DFT results

Calculations on Sr2Bi2O5 (P21/c) with DFT (PBE) yield an average of the 5 shortest interatomic distances from the Sr site of 2.581 Å.